First-principles data

r2SCAN gives RuPd2Pt in P4mm a colour CIELAB (L*) of 90, a colour CIELAB (a*) of 1, a colour CIELAB (b*) of 2 and a colour CIELAB (C*) of 2.
r2SCAN predicts that Yb3PbO in Pm-3m has a colour CIELAB (L*) of 69, a colour CIELAB (a*) of 1, a colour CIELAB (b*) of -2 and a colour CIELAB (C*) of 2.
r2SCAN gives Sr2Pt3Zn4 in Cmce a colour CIELAB (L*) of 78, a colour CIELAB (a*) of 3, a colour CIELAB (b*) of 0.00 and a colour CIELAB (C*) of 3.
r2SCAN gives ScTi2Co2 in P4/mbm a colour CIELAB (L*) of 78, a colour CIELAB (a*) of 1, a colour CIELAB (b*) of -2 and a colour CIELAB (C*) of 2.
r2SCAN predicts that YbCN3H3 in P63/m has a colour CIELAB (L*) of 38, a colour CIELAB (a*) of 16, a colour CIELAB (b*) of 3 and a colour CIELAB (C*) of 16.
r²SCAN+rVV10 predicts that BaLaAg2Sb2 in P-3m1 has a colour CIELAB (L*) of 75, a colour CIELAB (a*) of -1, a colour CIELAB (b*) of 9 and a colour CIELAB (C*) of 9.
r2SCAN predicts that Sc8Ni2Ir in C2/m has a colour CIELAB (L*) of 74, a colour CIELAB (a*) of 2, a colour CIELAB (b*) of 0.00 and a colour CIELAB (C*) of 2.
r2SCAN gives Hf2ZrIn3 in Cmmm a colour CIELAB (L*) of 74, a colour CIELAB (a*) of 1, a colour CIELAB (b*) of 3 and a colour CIELAB (C*) of 3.
r2SCAN gives Ca2Ir2GaAl in Ibam a colour CIELAB (L*) of 80, a colour CIELAB (a*) of 3, a colour CIELAB (b*) of 0.00 and a colour CIELAB (C*) of 3.
r2SCAN gives Sc2IrZn16 in R3m a colour CIELAB (L*) of 79, a colour CIELAB (a*) of 1, a colour CIELAB (b*) of 1 and a colour CIELAB (C*) of 2.
r2SCAN predicts that Y2Rh5AgB2 in P4/mbm has a colour CIELAB (L*) of 78, a colour CIELAB (a*) of 4, a colour CIELAB (b*) of 6 and a colour CIELAB (C*) of 7.
r2SCAN predicts that Mg3Pt2Zn in Cmmm has a colour CIELAB (L*) of 90, a colour CIELAB (a*) of 2, a colour CIELAB (b*) of 5 and a colour CIELAB (C*) of 5.
r2SCAN gives La2Rh4Sn3 in Cmce a colour CIELAB (L*) of 76, a colour CIELAB (a*) of 0.00, a colour CIELAB (b*) of 4 and a colour CIELAB (C*) of 4.
r2SCAN gives Ca2Pd4Ge3Sb in P-4m2 a colour CIELAB (L*) of 83, a colour CIELAB (a*) of -6, a colour CIELAB (b*) of 21 and a colour CIELAB (C*) of 22.
r²SCAN+rVV10 predicts that CsHgBr3 in Pm-3m has a colour CIELAB (L*) of 46, a colour CIELAB (a*) of 0.00, a colour CIELAB (b*) of -3 and a colour CIELAB (C*) of 3.
r2SCAN predicts that Ir2Zn6Ga in C2/m has a colour CIELAB (L*) of 76, a colour CIELAB (a*) of -1, a colour CIELAB (b*) of 1 and a colour CIELAB (C*) of 1.
r2SCAN predicts that Sr2ScRh4Sn3 in P-4m2 has a colour CIELAB (L*) of 74, a colour CIELAB (a*) of 0.00, a colour CIELAB (b*) of -4 and a colour CIELAB (C*) of 4.
r2SCAN predicts that Cu3Ag2In8 in Cmmm has a colour CIELAB (L*) of 93, a colour CIELAB (a*) of -1, a colour CIELAB (b*) of 0.00 and a colour CIELAB (C*) of 1.
r2SCAN gives Sc2MnGe2 in P4/mbm a colour CIELAB (L*) of 71, a colour CIELAB (a*) of 0.00, a colour CIELAB (b*) of 0.00 and a colour CIELAB (C*) of 0.00.
r2SCAN gives Nb10Ga6C in P-31m a colour CIELAB (L*) of 79, a colour CIELAB (a*) of 0.00, a colour CIELAB (b*) of 4 and a colour CIELAB (C*) of 4.
r2SCAN gives Au4InGeSb2 in Fmmm a colour CIELAB (L*) of 92, a colour CIELAB (a*) of -2, a colour CIELAB (b*) of -1 and a colour CIELAB (C*) of 2.
r2SCAN gives CaYNi2Si4 in Amm2 a colour CIELAB (L*) of 72, a colour CIELAB (a*) of 0.00, a colour CIELAB (b*) of 1 and a colour CIELAB (C*) of 1.
r2SCAN gives Ta6Nb5W in Immm a colour CIELAB (L*) of 74, a colour CIELAB (a*) of 3, a colour CIELAB (b*) of -3 and a colour CIELAB (C*) of 4.
r2SCAN gives Rh5Zn6Ga in Immm a colour CIELAB (L*) of 81, a colour CIELAB (a*) of 0.00, a colour CIELAB (b*) of 6 and a colour CIELAB (C*) of 6.